First-principles data

bare Ru(0001), C atom (bonded to 3 H and Al, and to Ru of the surface; C-Al 2.11 Å, C-surface Ru 2.34 Å) of intact adsorbed AlMe3, coverage 0.99 per nm²
functional: r2SCAN+rVV10
remark: at best metastable, as a reacted form is lower
minimum C–H bond length: 1.09 Å
longest C-H bond distance: 1.12 Å
vertical offset Δz from the highest non-H atom of the pre-adsorption surface: 2.4 Å

SiO2(101) (α-cristobalite, single SiOH: 4.9 nm⁻²), C atom (bonded to 2 H, and to O and Si of the surface) of intact adsorbed CH2, coverage 0.61 per nm²
functional: r2SCAN+rVV10
remark: at best metastable, as a reacted form is lower
minimum C–H bond length: 1.08 Å
longest C-H bond distance: 1.09 Å
C(adsorbate)-O(surface) bond distance: 1.58 Å
C(adsorbate)-Si(surface) bond distance: 2.01 Å
vertical offset Δz from the highest non-H atom of the pre-adsorption surface: -0.9 Å

adsorbate-free Mo (110) facet, C atom (bonded to 2 H, C and Ru, and to 3 Mo of the surface) of intact adsorbed (2,4-dimethylpentadienyl)(ethylcyclopentadienyl)ruthenium, coverage 0.89 per nm²
functional: r2SCAN+rVV10
remark: partly dissociated, with a bond stretched by over 18%
minimum C–H bond length: 1.16 Å
longest C-H bond distance: 1.20 Å
bonded C–C distance: 1.48 Å
bond distance R(C–Ru): 2.50 Å
shortest C–Mo bond length to the surface: 2.35 Å
distance from C to the farthest surface Mo atom bonded to it: 2.57 Å

adsorbate-free Co (0001) facet, C atom (in C2H6Si; bonded to 3 H and Si; one of 2 alike) of the adsorbed product of the step SiMe3* → SiMe2* + Me* (earlier: SiMe3(NMe2) dissociates at its bond to NMe2), coverage 1.19 per nm²
functional: r2SCAN+rVV10
remark: the product may have lower forms
minimum C–H bond length: 1.09 Å
longest C-H bond distance: 1.10 Å
bond distance R(C–Si): 1.89 Å
vertical offset Δz from the highest non-H atom of the pre-adsorption surface: 3.2 Å

clean α-Al2O3(0001) surface, C atom (in CH3; bonded to 3 H, and to Al of the surface; one of 2 alike) of reacted AlMe3 (split into CH3Al (on O) and 2 × CH3 (on Al)), coverage 0.73 per nm²
functional: r2SCAN+rVV10
remark: other products may be lower
minimum C–H bond length: 1.09 Å
longest C-H bond distance: 1.10 Å
C(adsorbate)-Al(surface) bond distance: 1.95 Å
vertical offset Δz from the highest non-H atom of the pre-adsorption surface: 2.5 Å

clean (001) face of TiSi2 in the C54 structure, C atom (bonded to 3 H and C) of intact adsorbed GaEt3, coverage 0.64 per nm²
functional: r2SCAN+rVV10
remark: the thin slab distorts; the surface is metastable, as it has a lower form; at best metastable, as a reacted form is lower
minimum C–H bond length: 1.09 Å
longest C-H bond distance: 1.10 Å
bonded C–C distance: 1.53 Å
vertical offset Δz from the highest non-H atom of the pre-adsorption surface: 3.4 Å

bare Rh(111), C atom (bonded to 3 H and N; one of 6 alike) of intact adsorbed SiH(NMe2)3, coverage 1.01 per nm²
functional: r2SCAN+rVV10
remark: partly dissociated, with a bond stretched by over 18%; at best metastable, as a reacted form is lower
minimum C–H bond length: 1.09 Å
longest C-H bond distance: 1.10 Å
bond distance R(C–N): 1.47 Å
vertical offset Δz from the highest non-H atom of the pre-adsorption surface: 2.8 Å

(0001)-oriented β-Si3N4 with surface concentrations of 6.0 × 10¹⁴ NH2/cm² and 6.0 × 10¹⁴ NH/cm², C atom (in C6H16HfN2; bonded to 2 H, N and C; one of 2 alike) of the adsorbed product of the step N-H* + N-Hf(NEtMe)3* → (N)2Hf(NEtMe)2* + HNEtMe (earlier: Hf(NEtMe)4 binds at N-H and loses NEtMe as HNEtMe), coverage 0.67 per nm²
functional: r2SCAN+rVV10
remark: the product may have lower forms
minimum C–H bond length: 1.09 Å
longest C-H bond distance: 1.10 Å
bond distance R(C–N): 1.45 Å
bonded C–C distance: 1.53 Å
vertical offset Δz from the highest non-H atom of the pre-adsorption surface: 2.2 Å

bare RuAl(110), C atom (bonded to 3 H and N; one of 2 alike) of intact adsorbed SiH3(NMe2), coverage 1.00 per nm²
functional: r2SCAN+rVV10
remark: at best metastable, as a reacted form is lower
minimum C–H bond length: 1.09 Å
longest C-H bond distance: 1.10 Å
bond distance R(C–N): 1.49 Å
vertical offset Δz from the highest non-H atom of the pre-adsorption surface: 3.1 Å

adsorbate-free W (110) facet, C atom (bonded to 2 H, C and S) of intact adsorbed EtSH, coverage 0.88 per nm²
functional: r2SCAN+rVV10
remark: at best metastable, as a reacted form is lower
minimum C–H bond length: 1.09 Å
longest C-H bond distance: 1.10 Å
bonded C–C distance: 1.51 Å
bond distance R(C–S): 1.84 Å
vertical offset Δz from the highest non-H atom of the pre-adsorption surface: 3.3 Å

monoclinic HfO2(-111) hydroxylated to 2.3 bridged and 2.3 terminal OH groups/nm², C atom (in C3H5O2; bonded to 2 H and 2 C) of reacted EtCOOH (split into C3H5O2 (on Hf) and H (on O)), coverage 0.76 per nm²
functional: r2SCAN+rVV10
remark: other products may be lower
minimum C–H bond length: 1.09 Å
longest C-H bond distance: 1.10 Å
smallest bonded C–C distance: 1.51 Å
longest C–C bond: 1.52 Å
vertical offset Δz from the highest non-H atom of the pre-adsorption surface: 2.1 Å